According to GGA-PBEsol, β-lead(IV) oxide (-1.2% (100) biaxial strain) has a frequency of the lowest Γ-point optical mode (negative values denote imaginary frequencies) of 82.55 1/cm.
According to SevenNet-l3i5 (machine-learned potential), Mg2YAg [F-43m] has a frequency of the lowest Γ-point optical mode (negative values denote imaginary frequencies) of 79.03 1/cm.